Calculated properties

According to hybrid DFT (HSE06), monoclinic AuKMgSe2 [P2/c] has a computed VBM–CBM gap of 2.98 eV. According to r2SCANh, orthorhombic Al2NP [Pmn2_1] has a computed VBM–CBM gap of 1.21 eV. According to HISS, tetragonal CoFe2Ni2Pt [P4mm] (-2.4% biaxial strain in the (110) plane, other dimensions held) (remark: doubtful: it relaxed to a cell whose proportions differ from the given one's by over 8%) has a computed VBM–CBM gap of 0.00 eV. According to DD-RSH-CAM, rhombohedral Cl6In2LaNa [R3] has a computed VBM–CBM gap of 5.73 eV. According to DD-RSH-CAM, monoclinic SrO2 (strontium dioxide) [C2/c] has a computed VBM–CBM gap of 7.63 eV. According to r2SCAN+D3(BJ), γ-trigermanium tetranitride [Fd-3m] has a computed VBM–CBM gap of 2.72 eV. According to hybrid DFT (HSE06), monoclinic AgS4Sr2Y [P2/m] (on the lattice of Sr2YAgSe4) has a computed VBM–CBM gap of 2.25 eV. According to HISS, TaRh [Pmma] has a computed VBM–CBM gap of 0.00 eV. In experiments on TaRh (phase not stated), the band gap is 0 eV (a metal, no gap). According to WC, rhombohedral Mo2W5 [R-3m] has a computed VBM–CBM gap of 0.00 eV. At the hybrid DFT (HSE06) level, trigonal Hf3PtS3Se5 [P3m1] (+2% biaxial strain in the (0001) plane) shows a computed VBM–CBM gap of 0.92 eV. According to hybrid DFT (HSE06), rhombohedral In2O6SnSr [R-3] has a computed VBM–CBM gap of 3.90 eV. According to MS-PBEl, rhombohedral GaO4ScZn [R3m] (+0.75% biaxial strain in the (0001) plane) has a computed VBM–CBM gap of 2.60 eV. According to hybrid DFT (HSE06), cubic Hf3MgP4 [Pm-3m] has a computed VBM–CBM gap of 0.00 eV. According to LDA (VWN), trigonal SeSnTe [P-3m1] has a computed VBM–CBM gap of 0.00 eV. At the DFT (r2SCAN) level, La2O3 [Pnma] shows a computed VBM–CBM gap of 2.89 eV. Measurements on La2O3 (P-3m1) find a band gap of 6.0 eV. According to DFT (PBEsol), orthorhombic F7InLu2 [Cmmm] has a computed VBM–CBM gap of 4.11 eV. At the hybrid DFT (HSE06) level, monoclinic La3O8Y [Cm] shows a computed VBM–CBM gap of 4.44 eV. According to hybrid DFT (HSE06), tetragonal Al5Co4Ta [P4/mmm] has a computed VBM–CBM gap of 0.00 eV. According to r2SCAN+D3(BJ), monoclinic Au2CuFrS2 [C2/m] has a computed VBM–CBM gap of 1.56 eV. According to SCAN, L12 Au3Cu (-1% biaxial strain in the (110) plane) has a computed VBM–CBM gap of 0.00 eV. Experiment gives unstrained Au3Cu (ordered L1_2, Pm-3m) a band gap of 0 eV (metallic, no gap). According to DSH, tetragonal BaCaO8W2 [I-4m2] has a computed VBM–CBM gap of 8.26 eV. At the DFT (r2SCAN) level, orthorhombic IrV [Pmma] shows a computed VBM–CBM gap of 0.00 eV. According to HLE16, hexagonal GeSi [P-6m2] has a computed VBM–CBM gap of 0.94 eV. In the lab, Si0.5Ge0.5 (alloy, amorphous) shows an optical gap of 1.43 eV (film, hydrogenated a-Si,Ge:H, about 50 at.% Ge, magnetron sputtered, Tauc plot). At the DFT (r2SCAN) level, orthorhombic CMo2Nb [Cmcm] shows a computed VBM–CBM gap of 0.00 eV.